- Ba3Zn2In4 in #12: r²SCAN elastic tensor component C46 -0.9 GPa